fluorinated wurtzite ZnO(10-10), with 11.9 F per nm², Cl atom (bonded to Hf; Cl-Hf 2.41 Å) of intact adsorbed HfCl4, coverage 0.75 per nm²; r2SCAN+rVV10 (remark: the surface is metastable, as it has a lower form; at best metastable, as a reacted form is lower; a bond of the surface opens); height above the adsorbate-free surface's top heavy atom 0.6 Å
bare C54-TiSi2(001), Mo atom (in Cl3Mo; bonded to 3 Cl, and to 2 Si and 2 Ti of the surface) of reacted MoCl5 (split into Cl3Mo (on Si and Ti) and 2 × Cl (on Ti)), coverage 0.64 per nm²; r2SCAN+rVV10 (remark: the thin slab distorts; the surface is metastable, as it has a lower form; may be in another magnetic state; other products may be lower); height above the adsorbate-free surface's top heavy atom 2.0 Å
clean monoclinic ZrO<sub>2</sub>(-111) surface, Cl atom (bonded to Mo; Cl-Mo 2.28 Å) of intact adsorbed MoOCl4, coverage 0.75 per nm²; r2SCAN+rVV10 (remark: partly dissociated, with a bond stretched by over 18%); height above the adsorbate-free surface's top heavy atom 2.5 Å
Si(100)-(2×1) with two F atoms per dimer, one at each end, C atom (in C5H2F6O2; bonded to 3 F and C; C-F 1.34 Å, C-C 1.52 Å) of reacted hexafluoroacetylacetone (enol) (inserted into a surface Si-Si bond), coverage 0.85 per nm²; r2SCAN+rVV10 (remark: other products may be lower); height above the adsorbate-free surface's top heavy atom 2.7 Å
distorted form of the adsorbate-free c-TaN(100) surface, Cl atom (bonded to Mo, and to Ta of the surface; Cl-Mo 2.44 Å, Cl-surface Ta 2.41 Å; one of 2 alike) of intact adsorbed MoCl5, coverage 0.65 per nm²; r2SCAN+rVV10 (remark: the thin slab distorts; the surface is metastable, as it has a lower form; may be in another magnetic state); height above the adsorbate-free surface's top heavy atom 1.9 Å
a-Ta<sub>2</sub>O<sub>5</sub> with OH coverage of 4.7 nm⁻², Hf atom (in C7H12HfNO; bonded to N, O and 5 C, and to 2 O of the surface) of the adsorbed product of the step O-Hf(C5H5)(NMe2)2* + H2O → O-Hf(C5H5)(NMe2)(OH)* + HNMe2 (earlier: HfCp(NMe2)3 binds at O-H and loses NMe2 as HNMe2), coverage 0.79 per nm²; r2SCAN+rVV10 (remark: one small patch, and a learned potential made the glass; the surface is metastable, as it has a lower form; the product may have lower forms); height above the adsorbate-free surface's top heavy atom -1.0 Å
pristine β-Si<sub>3</sub>N<sub>4</sub>(0001), Cl atom (bonded to Ta; Cl-Ta 2.30 Å) of intact adsorbed TaCl5, coverage 0.67 per nm²; r2SCAN+rVV10 (remark: the surface is metastable, as it has a lower form; partly dissociated, with a bond stretched by over 18%); height above the adsorbate-free surface's top heavy atom 3.9 Å
bare Pd(111), O atom (bonded to C; O-C 1.14 Å; one of 3 alike) of intact adsorbed Mo(CO)6, coverage 0.95 per nm²; r2SCAN+rVV10 (remark: at best metastable, as a reacted form is lower); height above the adsorbate-free surface's top heavy atom 4.8 Å